- amorphous W4N with one added Pd atom, atom relaxed after insertion at the largest voids, unweighted mean over sites: RPBE on r2SCAN geometries (remark: not checked against measurements; a learned potential made the glass; an estimate, as the glass settled further at some sites) solution energy (against bulk Pd) 0.82 eV
- amorphous Hf2Si2O5N2 with one added Co atom, q = 0, average of the lowest-energy sites of the cells: r2SCAN meta-GGA (remark: not checked against measurements; a learned potential made the glass) solution energy (against bulk Co) 1.84 eV, solution energy (against a free Co atom) -2.79 eV